MACE-MPA-0 (machine-learned potential) predicts that Mg2Ga2O5 (P63/mmc) has a Hill shear modulus of 43.21 GPa, a Young's modulus (Voigt–Reuss–Hill average) of 118.2 GPa, a C11 of 212.6 GPa, a C12 of 157.3 GPa, a C13 of 94.03 GPa and a C33 of 233.3 GPa. r2SCAN gives Li4NCl (R-3m, no. 166) (+3% (10-10) biaxial strain, out-of-plane dimension fixed) a calculated minimum direct band gap of 2.244 eV. r2SCAN+D3(BJ) gives a sheet of tin indium bismuth telluride (SnInBiTe4) (uniaxial strain εxx = +3%, x ∥ shortest lattice vector) a calculated minimum direct band gap of 1.221 eV. mTASK predicts that Al3B2Sb3As2 (R3m, no. 160) has a calculated band gap Eg of 0.00 eV. HSE06 predicts that the Y-Re-Ru compound Y2ReRu2 (Immm, no. 71) has a compression modulus of 154 GPa. PBEsol+SOC gives HfTiNi4Si4 (Cmmm) a calculated band gap Eg of 0.00 eV. PBEsol predicts that AuCu2GaTe4 (Fmm2) has a mean atomic volume of 26.6 A^3/atom. r2SCAN gives RhCo5 (P-62m) a ρ_calc of 9.723 g/cc, a mean nearest-neighbor separation of 2.499 Å, a lattice parameter a of 4.391 Å, a lattice constant c of 4.066 Å and a mean distance d_avg of the 12 nearest atoms from the Rh site of 2.534 Å.